Calculated properties

PtPb2 (I4/mcm) (r2SCAN structure) was studied in PBEsol + Boltzmann transport with a constant relaxation time (remark: the same calculation in r2SCAN missed its lab check on Hall coefficients for a constant mean free path; the mean Hall coefficient's sign depends on the scattering that is assumed), where its 295 K ordinary Hall coeff. (low field, B along a, − for electrons, + for holes) equals 0.165 ×10⁻¹⁰ m³/C, its ordinary part of the weak-field Hall coefficient at 295 K for H//c (RH < 0 if electron-like) equals -1.25 ×10⁻¹⁰ m³/C and its directional mean of the ordinary Hall coefficient for ωcτ ≪ 1 at 295 K (RH < 0 for electrons) equals -0.308 ×10⁻¹⁰ m³/C. Within ωB97M-V/SMD//B3LYP-D4, HF2⁻ attack with Si–N bond breaking at the Si(NH2)2-NH site of a Si(NH2)2NH(SiH2NH)2 ring cluster representing silicon nitride in aqueous medium (3 extra explicit H2O, [etchant] = 1 M, associative pathway) (remark: this method missed its lab check) is found to have a Gibbs energy change ΔG for forming the prereaction complex from the separated reactants at 25 °C of 21.5 kJ/mol, a G_rel of the 1st TS (forming Si–F bond, 25 °C, zero at separated reactants) of 34.1 kJ/mol, a Gibbs free energy at 25 °C of adduct intermediate Int1 referenced to the infinitely separated reactants of 2.9 kJ/mol, a G_rel of intermediate 2 (adduct, 25 °C, reference: reactants at infinite separation) of 47.1 kJ/mol, a Gibbs energy of the third reaction intermediate (adduct) minus the summed Gibbs energies of the individual reactants at 25 °C of 15.9 kJ/mol and a relative Gibbs energy of TS4 (Si-N bond breaking, 25 °C, separated reactants set to zero) of 19.8 kJ/mol. (2,4-dimethylpentadienyl)(ethylcyclopentadienyl)ruthenium adsorbed on amorphous HfO2 with 6.7 OH/nm² (1.19 nm² supercell, gas pressure 10 Pa) was studied in transition-state theory on ωB97M-V//r2SCAN+rVV10 (remark: not checked against measurements; one patch of a glass that a learned potential made), where its log10(θ) at adsorption-desorption equilibrium for the intact molecule, 250 °C, reactions ignored equals -0.4. N,N-dimethylaniline adsorbed on bare Mo(110) surface (1.12 nm² supercell, gas pressure 10 Pa) was studied in transition-state theory on optB88-vdW//r2SCAN+rVV10 (remark: not checked against measurements), where its log10(θ) at adsorption-desorption equilibrium for the intact molecule, 250 °C, reactions ignored equals 0.0. The band of the rock of SiH2 bonded to Cl and Si (mixed with the motion of the slab's own bonds; one mode per cell) at the reacting site before the step SiH2Cl* → SiH* + HCl(g) (at two bonded surface atoms (Si-SiH2Cl and Si-H)) on (110)-oriented silicon with hydrogen surface termination outside the reaction site (in-plane cell area of 1.3 nm²) was studied in DFT (PBEsol) (remark: not checked against measurements; rough, from few k-points), where its absolute IR intensity A per cell (E ∥ surface, both directions summed) equals 1.1 km/mol. Within hybrid DFT (HSE06), boron on the carbon site (B_{C}) in 4H-SiC (4H polytype, charge +1, spin 1, on the quasi-cubic site of C, about Cs symmetry, nucleus: B with 4 Si at 1.93 to 2.01 Å, part of the defect and with the most spin) (remark: the ground state is unsure; in a test radical the isotropic part was over 25% off the all-electron value) is found to have an A(¹¹B) principal value (smallest in magnitude) of 14.0 MHz, a boron-11 HFC principal value (second largest in magnitude) of -15.9 MHz, a largest-magnitude principal value of A(¹¹B) of 18.0 MHz and a core polarisation term of the ¹¹B isotropic HFCC of -28.0 MHz. Within DFT (r2SCAN), an In atom (neighbours O at 2.03, 2.17, 2.20, 2.28 and 2.42 Å; H at 1.80 Å; nearest metal Ga at 2.96 Å; 1.8 Å from the defect) at interstitial H (charge -1; as H on metal; nearest metals In at 1.8 Å, Zn at 1.9 Å, Zn at 2.1 Å, Zn at 2.3 Å and In at 3.2 Å) in amorphous InGaZnO4 (cooled at 3 K/ps) (remark: not checked against measurements; a learned potential made the glass; usually not the lowest form at this charge; includes a lasting rearrangement of the glass; without the cell's charged background, about 0.2 eV higher per unit of positive charge; with the core hole its sign may differ) is found to have an In 1s XPS binding energy shift (initial-state approximation) referenced to the mean of all In sites in the defect-free film of -0.18 eV and a change in the atom's initial-state In 1s binding energy on introducing the defect of -0.14 eV. Within LAK with a full core hole on r2SCAN geometries, an O atom (neighbours Zn at 2.08 Å (which has 4 O), In at 2.14 Å (5 O), In at 2.15 Å (5 O), In at 2.28 Å (6 O); 2.69 Å from the defect) at an O vacancy (charge 0; the missing O was bonded to 2 In and 2 Zn; nearest metals In at 1.4 Å, Zn at 1.8 Å, Zn at 2.6 Å, In at 2.6 Å and Zn at 3.1 Å) in amorphous In-Ga-Zn oxide (In:Ga:Zn = 5:1:3) (remark: such values missed their lab check; a learned potential made the glass) is found to have an O K-edge NEXAFS onset shift referenced to the same atom without the defect of -0.18 eV and an O K-edge XAS spectral centroid relative to that of the same atom in the absence of the defect of -0.15 eV. Within DFT (r2SCAN), an O atom (bonded to 1 In, 1 Ga and 2 Zn; to 1 In, 1 Ga and 1 Zn without the defect; 3.45 Å from the defect) at interstitial H (charge +1; as a hydroxyl; nearest metals Zn at 2.5 Å, Zn at 2.5 Å, Zn at 2.5 Å, In at 2.6 Å and Zn at 3.1 Å) in amorphous In-Ga-Zn-O (In:Ga:Zn = 1:3:6) (remark: not checked against measurements; a learned potential made the glass; without the cell's charged background, about 0.2 eV higher per unit of positive charge; with the core hole its sign may differ) is found to have an O 1s XPS binding energy shift (initial-state approximation) referenced to the mean of all O sites in the defect-free film of 0.18 eV and a change in the atom's initial-state O 1s binding energy on introducing the defect of 0.19 eV. Within DFT (PBEsol), N at an interstitial site of the Σ5 (310)[001] symmetrical tilt boundary in CsCl-structured NiAl (1 solute atom per 0.78 nm²) (remark: not checked against measurements) is found to have a change in ideal work of separation per segregant atom, Rice-Wang thermodynamic model, segregant remaining at its as-fractured site (negative if embrittling) of -0.37 eV. Tetrakis(dimethylamido)hafnium adsorbed on a full inhibitor layer of butanal (bound by butanal + H* → C4H9O*; 3.0 per nm²) on hydroxylated m-ZrO2(-111) slab carrying 4.5 bridging OH per nm² (A = 1.33 nm² per cell) was studied in transition-state theory on ωB97M-V//r2SCAN+rVV10 (remark: not checked against measurements; with estimated vibrations), where its Arrhenius activation energy of molecular desorption at 250 °C equals 0.80 eV, its decadic logarithm of the molecular desorption rate constant in s⁻¹ at 150 °C equals 9.5, its decadic logarithm of the molecular desorption rate constant in s⁻¹ at 250 °C equals 11.3 and its decadic logarithm of the molecular desorption rate constant in s⁻¹ at 350 °C equals 12.6. Within r2SCAN + Landauer transport, C_i at the asymmetric 64° GB (8 -9 1 12)/(3 2 -5 -18), hcp Ru (ML-potential energy ranking 32 of 106 (1 = lowest energy), solute loading 0.8 atoms per nm²) (remark: this method missed its lab check on pure metals' clean boundaries) is found to have a ΔγGB (specific resistance change from the clean GB) of 0.021 fΩ m², an AR of 0.712 fΩ m², a mean electron reflection probability for incidence from the (8 -9 1 12) grain of 54.2 %, a mean electron reflection probability for incidence from the (3 2 -5 -18) grain of 56.1 % and an area-normalized Landauer conductance of 0.7743 ×10¹⁵ S/m².